| formula | space group | method | result |
|---|---|---|---|
| orthorhombic NiCu | Cmmm, No. 65 | DFT-r2SCAN | nickel electric field gradient (Vzz) -5.00 ×10²¹ V/m²; (Vxx − Vyy)/Vzz at the Ni site 0.22; Ni NQCC (absolute value) 19.6 MHz; Ni NQR frequency ν_NQR (highest line) 9.87 MHz; copper electric field gradient (Vzz) 0.39 ×10²¹ V/m²; (Vxx − Vyy)/Vzz at the Cu site 0.05 |
| monoclinic K2SrCaF6 | P21/c, No. 14 | DFT-r2SCAN | potassium electric field gradient (Vzz) -1.39 ×10²¹ V/m²; (Vxx − Vyy)/Vzz at the K site 0.56; K NQCC (absolute value) 2.03 MHz; K NQR frequency ν_NQR (highest line) 1.07 MHz; strontium electric field gradient (Vzz) 1.81 ×10²¹ V/m²; (Vxx − Vyy)/Vzz at the Sr site 0.46 |
| Cu2CdSiSe2S2 | C2 | DFT-r2SCAN | copper electric field gradient (Vzz) -1.56 ×10²¹ V/m²; (Vxx − Vyy)/Vzz at the Cu site 0.64; Cu NQCC (absolute value) 8.27 MHz; Cu NQR frequency ν_NQR (highest line) 4.41 MHz; cadmium electric field gradient (Vzz) 7.12 ×10²¹ V/m²; (Vxx − Vyy)/Vzz at the Cd site 0.02 |
| tetragonal CaIrPtAl2 | P4/nmm, No. 129 | DFT-r2SCAN | calcium electric field gradient (Vzz) -0.09 ×10²¹ V/m²; (Vxx − Vyy)/Vzz at the Ca site 0.00; Ca NQCC (absolute value) 0.086 MHz; Ca NQR frequency ν_NQR (highest line) 0.018 MHz |